First-principles data

Compound; Symmetry; Method; Remark; Highest Γ-point phonon frequency [cm-1]
BaZnIn; C2/m, no. 12; PBEsol; without LO-TO splitting; 139